First-principles data

| Compound | Case | Theory | ⁷³Ge NQCC (eQV_zz/h) [MHz] | Asymmetry parameter of the electric-field-gradient (EFG) tensor | Spin density integrated over the atom's Voronoi cell [electrons] |
|---|---|---|---|---|---|
| quartz-type germania | V_Ge–V_O center, charge +1, spin 1/2, about C1 symmetry, nucleus: Ge with 4 O at 1.74 to 1.75 Å, 4.42 Å from the atom with the most spin | HSE06 | 6.82 | 0.61 | 0.000 |